Cd₅SSeTe₃ [R3m, No. 160], uniaxial strain ∥ [0001]: -1.6% | r2SCAN | V/N 32 Å³ per atom
RuIr₅ intermetallic [Cmmm, No. 65] | WC | theoretical band gap Eg 0.0 eV
CoPtCu₁₀ intermetallic [C2/m, No. 12] | PET-OMat-S (machine-learned potential) | aggregate shear-wave velocity VS 2.269 km/s | θD^el 330.4 K
Sn2STe3 [P-3m1], on the lattice of Mo2STe3 | LDA+SOC | DOS within ~0.4 eV of EF 0.599 states/eV per atom
Nb₁₀CoRh intermetallic [C2/m, No. 12], under biaxial strain of -1.5% in the (100) plane | PET-OMat-S (machine-learned potential) | strain energy Es 5.703 meV atom⁻¹ | average in-plane stress (tensile positive) -3.595 GPa
Cd₃Sn₂STe₄ [R3m, No. 160] | HSE06 | ρ 5.193 g/cm³ | ⟨dNN⟩ 2.811 Å | lattice constant a 4.715 Å | c 55.65 Å | average Sn-site bond length (4 nearest neighbors) 2.957 Å
cadmium mercury telluride (CdHg₂Te₃) [Cmc2₁, No. 36] | HSE06 | harmonic average of the effective mass of holes over crystal directions 0.114 m₀
Bi₂Cu₂O₂SSe [P4mm, No. 99], uniaxial strain ∥ [001]: +2.4% | r2SCAN+D3(BJ) | V/N 17 Å³ per atom